First-principles data

- Ti2Cr2C3N (R-3m): PBEsol+DMFT largest long-lived d-shell local moment in the paramagnetic state 0.426 μ_B, largest instantaneous d-shell magnetic moment 1.962 μ_B
- TaMoFe4 (F-43m): PBEsol+DMFT largest long-lived d-shell local moment in the paramagnetic state 0.911 μ_B, largest instantaneous d-shell magnetic moment 2.025 μ_B
- Fe2CoPt2Ni3 (P4mm), neutral Fe vacancy defect (VFe) (next to 8 Ni and 4 Pt), 32 atoms/cell: PBEsol+DMFT largest long-lived d-shell local moment in the paramagnetic state 2.707 μ_B, largest instantaneous d-shell magnetic moment 2.891 μ_B
- CaRuFeP2 (I-4m2): PBEsol+DMFT largest long-lived d-shell local moment in the paramagnetic state 0.188 μ_B, largest instantaneous d-shell magnetic moment 1.678 μ_B
- FeIr2Rh(100) surface (I-4m2), t_film = 5.6 Å: PBEsol+DMFT largest long-lived d-shell local moment in the paramagnetic state 2.717 μ_B, largest instantaneous d-shell magnetic moment 2.904 μ_B
- MnGe2Cl6 (C2/m), neutral Cl vacancy defect (VCl) (1-fold site), 27 atoms/cell: PBEsol+DMFT largest long-lived d-shell local moment in the paramagnetic state 4.876 μ_B, largest instantaneous d-shell magnetic moment 4.888 μ_B
- inverse Heusler Mn2CoGa (F-43m), Rh incorporated on the Co sublattice (RhCo), on 1 of 8 sublattice sites: PBEsol+DMFT largest long-lived d-shell local moment in the paramagnetic state 2.687 μ_B, largest instantaneous d-shell magnetic moment 3.054 μ_B
- Ti2Pd2GaBi(110) surface (I-42d), t_film = 4.3 Å: PBEsol+DMFT largest long-lived d-shell local moment in the paramagnetic state 0.434 μ_B, largest instantaneous d-shell magnetic moment 1.702 μ_B
- CaMnNiP2(100) surface (I-4m2), t_film = 7.5 Å: PBEsol+DMFT largest long-lived d-shell local moment in the paramagnetic state 2.938 μ_B, largest instantaneous d-shell magnetic moment 3.197 μ_B
- Pd2NiZn (Fm-3m), Ag substituting for Pd, 1 in 16: PBEsol+DMFT largest long-lived d-shell local moment in the paramagnetic state 0.808 μ_B, largest instantaneous d-shell magnetic moment 1.021 μ_B
- η-Mn3N2 (I4/mmm), (110) surface, 4.0 Å film: PBEsol+DMFT (remark: not the ground state) largest long-lived d-shell local moment in the paramagnetic state 4.508 μ_B, largest instantaneous d-shell magnetic moment 4.566 μ_B
- PdNi2 (P-3m1): PBEsol+DMFT largest long-lived d-shell local moment in the paramagnetic state 0.541 μ_B, largest instantaneous d-shell magnetic moment 1.062 μ_B, quasi-particle mass in units of the bare band mass 2.723